First-principles data

Q: What does r2SCAN give for Ca-substituted InP (F-43m, 3.12% Ca occupancy on the In site, 6.1×10²⁰ cm⁻³) (periodic doping, neutral charge state, lattice vectors held at pristine r2SCAN+rVV10 values, SOC off) (remark: the same calculation in HSE06 missed its lab check)?
A: The rise of the absorption edge is 0.353 eV, the optical effective mass of the holes is 0.619 m_e and the unscreened plasma energy is 1.17 eV.

Q: What does r2SCAN give for InN (space group P63mc) with 2.78% Te occupancy of the N sites (8.9×10²⁰ Te atoms per cm³) (regularly spaced neutral dopants, constrained to the pristine r2SCAN cell, no SO coupling) (remark: the same calculation in HSE06 missed its lab check)?
A: The rise of the absorption edge (undoped host with as many electrons in rigid bands) is 1.741 eV, the optical effective mass (undoped host with as many electrons in rigid bands) is 0.426 m_e and the unscreened plasma energy (undoped host with as many electrons in rigid bands) is 1.70 eV.

Q: What does HSE06 on r2SCAN geometries give for Zn2SnO4 (P4122) with Mo on 12.5% of the Zn sites (3.1×10²¹ cm⁻³) (periodic array of neutral dopants, site beside 6 O, at the undoped r2SCAN lattice, no spin-orbit coupling) (remark: this method missed its lab check)?
A: The rise of the absorption edge (undoped host with as many electrons in rigid bands) is 1.940 eV, the optical effective mass (undoped host with as many electrons in rigid bands) is 0.567 m_e and the unscreened plasma energy (undoped host with as many electrons in rigid bands) is 2.74 eV.

Task: estimate the TASK on r2SCAN geometries result for P-substituted ZnTe (F-43m, 3.12% P occupancy on the Te site, 5.6×10²⁰ cm⁻³) (periodic doping, neutral charge state, lattice vectors held at pristine r2SCAN+rVV10 values, SOC off) (remark: the same calculation in HSE06 missed its lab check).
Answer: rise of the absorption edge 0.232 eV, optical effective mass of the holes 0.528 m_e and unscreened plasma energy 1.20 eV